PBEsol on HSE06 geometries run on rutile SnO2 (No. 136), S incorporated on the O sublattice, charge +1, spin 1/2, about C2v symmetry, nucleus: Sn with 6 O at 2.06 to 2.10 Å, 3.75 Å from the atom with the most spin, mean of 2 alike (remark: this charge is never the stable one; the isotropic part lacks core polarization) finished: Fermi contact term of the ¹¹⁹Sn hyperfine interaction = 23.2 MHz, anisotropic part (A∥ − a)/2 of the ¹¹⁹Sn hyperfine interaction = -0.22 MHz
ωB97M-V/C-PCM//B3LYP-D4 run on HF2⁻/NH4⁺ etching of the Si-H bond of Si(OH)3-H in water, explicit solvation by 3 extra waters, 1 molar etchant in preassociated form, associative channel (remark: this method missed its lab check) finished: relative Gibbs energy of the pre-reactive complex (25 °C, separated reactants as zero) = 6.2 kJ/mol, ΔG of TS1 for Si-F bond formation at 25 °C with respect to the separate reactants = 52.3 kJ/mol, Gibbs free energy change for forming the intermediate adduct from the separated reactants at 25 °C = 25.8 kJ/mol, Gibbs free energy of TS2 (Si–H bond cleavage with H transfer) relative to the separated reactants at 25 °C = 60.9 kJ/mol, G(product complex) − G(separated reactants) at 25 °C = -86.1 kJ/mol
BEEF-vdW on rev-vdW-DF2 geometries run on adsorbate-free Al(111) surface, ordered monolayer of the phosphonic acid C12H27O3P (R-PO(OH)2 → RPO3* + H2, R = dodecyl), surface density 3.63 molecules per nm², 1 in each cell (remark: this kind of calculation missed its lab check; such changes were mostly too negative; a thicker slab binds a little more weakly) finished: work function difference (coated minus uncoated) = -1.04 eV
r2SCAN run on amorphous Ga-Zn oxide (Ga:Zn = 2:1), Ga atom (with a share of the trapped electrons; neighbours O at 1.89, 1.90 and 1.97 Å; nearest metal Ga at 2.43 Å; 1.75 Å from the defect) at an O vacancy holding one H (charge -1; as H on metal; the missing O was bonded to 3 Ga; nearest metals Ga at 1.2 Å, Ga at 1.8 Å, Ga at 2.8 Å, Ga at 2.9 Å and Zn at 3.5 Å) (remark: a learned potential made the glass; metals trap two of the electrons) finished: change in s-orbital occupation in the atomic sphere relative to the same atom in the defect-free structure = 0.12
HISS run on InGaZnO4 (No. 10), pair made of W incorporated on the In sublattice and a vacancy on the Ga sublattice, ordered cation arrangement, at the In site with 6 O nearest neighbours, mean distance 2.19 Å, net magnetization 1 μB in charge state +1 and 0 μB in charge state 0, metastable structure in charge state +1 (remark: the same atoms are lower as another defect) finished: offset ΔQ of the potential energy curve minima for charge states +1 and 0 = 4.75 amu^½ Å, largest single-atom relaxation between charge states +1 and 0 = 0.24 Å
LAK on r2SCAN geometries run on rutile GeO2 (P42/mnm) with Sb on 6.25% of the Ge sites (2.2×10²¹ cm⁻³), periodic array of neutral dopants, at the undoped r2SCAN lattice, no spin-orbit coupling (remark: not checked against measurements) finished: rms electron–defect scattering matrix element of the dopant multiplied by supercell volume Ω, for q = 0.90 Å⁻¹ at 1.89 eV from the conduction band edge = 87 eV Å³
harmonic transition-state theory on rev-vdW-DF2 run on HI* dissociation into H* and I* on PF3-covered Ru(0001) (PF3 coverage 2.9 nm⁻²), A = 1.02 nm² (remark: this method missed its lab check on clean surfaces' barriers; the saddle is mainly another motion than the bond's breaking) finished: log10 k_fwd (s⁻¹) at 200 °C = 12.6, log10 k_fwd (s⁻¹) at 300 °C = 12.6, log10 k_fwd (s⁻¹) at 400 °C = 12.6, base-10 logarithm of the per-site reverse rate constant in s⁻¹ at 300 °C and unit coverages = -5.5
RPBE ΔSCF on r2SCAN+rVV10 geometries run on bare Co(0001) slab, surface Co atom (bonded to 9 Co, and to Cl and Mo of the adsorbate; 0.1 Å above the adsorbate-free surface's top heavy atom; one of 2 alike) beside the adsorbed product of the step MoCl3* → MoCl2* + Cl* (earlier: MoCl5 dissociates at its bond to Cl, then the fragment gives Cl to the face), areal coverage of 1.19 per square nanometer (remark: its lab check passed, but had no case like this; the product may have lower forms; about the mean of a spin-split line) finished: XPS chemical shift of Co 2p3/2 from the substrate component = -0.16 eV